DFT-r2SCAN gives an isolated sheet of PtOF₂ an EA of 8.3 eV. DFT-HSE06 predicts that the (001) facet of tin germanide SnGe₂ [I4₁/amd] (13.5 Å film, hydrogen-capped) has an EA of 3.9 eV. BLYP+D3(BJ) gives the (010) facet of ordered In₀.₅Ga₀.₅P [Pmc2₁] (13.9 Å film) an EA of 3.5 eV. HSE06+D3 predicts that an isolated sheet of ordered W₀.₅Mo₀.₅S₁.₅Te₀.₅ [Pm] (2 layers) has an EA of 4.4 eV. DFT-r2SCAN gives the (100) facet of lanthanum vanadium nickel phosphide LaVNiP₂ [I4̄m2] (3.8 Å film) an EA of 3.6 eV. DFT-HSE06 gives the (100) surface of Hg3SSe2 [Cmc21] (12.8 Å film) an EA of 4.8 eV. DFT-PBEsol predicts that the (100) facet of Ag₂CdSiTe₄ [I4̄2m] (15.7 Å film) has an EA of 4.6 eV. BLYP gives the (110) facet of double perovskite Ba₂CaTeO₆ (11.8 Å film) an EA of 2.7 eV. BEEF-vdW predicts that a (11-20) film of Ga3AlPSb3 (about 8 Å thick (on the ordered crystal's own axes), with Bi for the outermost Sb) has an EA of 3.9 eV. DFT-r2SCAN predicts that the (101̄0) facet of calcium lead bromide Ca₂PbBr₆ [P3̄1m] (12.6 Å film) has an EA of 2.5 eV. DFT-PBEsol predicts that the (101̄1) facet of Zr₂N₂Se [P6₃/mmc] (9.2 Å film) has an EA of 4.6 eV. DFT-r2SCAN predicts that the (110) facet of zinc orthostannate [Cmmm] (14.4 Å film) has an EA of 4.9 eV. In the lab, Zn2SnO4 (Fd-3m) shows an electron affinity of 4.1 eV. HISS+SOC predicts that the (110) facet of wurtzite-derived Mg₂SbN₃ [Cmc2₁] (10.2 Å film) has an EA of 3.6 eV. DFT-HSE06 predicts that the (010) surface of Ga3BNAs3 [Cm] (9.1 Å film) has an EA of 4.0 eV. N12-SX gives the (0001) facet of Sr₃CoC₃N₃ [P6₃/m] (10.7 Å film) an EA of 1.4 eV. HLE16 gives the (11-20) surface of MnPbTeO6 [P312] (5.1 Å film) (remark: not the ground state) an EA of 7.5 eV. DFT-HSE06 predicts that the (112̄0) facet of ordered Sn₀.₂Ge₀.₈S₀.₆Te₀.₄ [R3m] (6.0 Å film) has an EA of 4.0 eV. rev-vdW-DF2 gives an isolated sheet of molybdenum ditelluride an EA of 3.9 eV. DFT-r2SCAN gives the (010) facet of beryllium mercury zinc telluride BeHgZnTe₃ [Imm2] (4.3 Å film) an EA of 3.3 eV. SOGGA predicts that a (100) film of Rb2MgHF3 (about 10 Å thick ({100} on the underlying tetragonal axes), with Cs for the outermost Rb) has an EA of 0.8 eV. DFT-PBEsol gives the (112̄0) facet of ordered LiBa₀.₅Sr₀.₅Sb [P3̄m1] (12.1 Å film) an EA of 2.7 eV. DFT-PBEsol gives the (001) facet of silicon [C2/m] (12.5 Å film, hydrogen-capped) an EA of 3.9 eV. DFT-r2SCAN gives the (001) facet of beta-CsBiS₂ (3.6 Å film) an EA of 2.1 eV. DFT-PBEsol gives the (010) facet of silver thallium sulfide AgTlS [Pnma] (4.3 Å film) an EA of 2.6 eV. DFT-HSE06 gives the (100) facet of CdZn₂SeTe₂ [I4̄m2] (8.6 Å film) an EA of 3.6 eV. HSEsol gives the (001) facet of calcium peroxide [Immm] (9.1 Å film) an EA of 1.0 eV. HSEsol gives a (100) surface slab of Ca₄GeS₅ (about 9 Å thick (on the ordered crystal's own axes)) an EA of 1.8 eV. DFT-HSE06 gives Zr substituting for Sc in a sheet of ScSe2 (1 in 12) an EA of 4.7 eV. DFT-PBEsol predicts that the (110) surface of CoAsO4 [Imma] (10.0 Å film) has an EA of 5.3 eV. DFT-r2SCAN predicts that the (100) facet of Nb₃AsP₂ [Fdd2] (3.6 Å film) has an EA of 4.3 eV. DFT-HSE06 predicts that the (100) facet of Rb₂VCl₃F [Immm] (6.3 Å film) (remark: not the ground state) has an EA of 1.4 eV. DFT-PBEsol predicts that the (110) facet of GaAlNAs [Pmn2₁] (12.6 Å film) has an EA of 5.2 eV.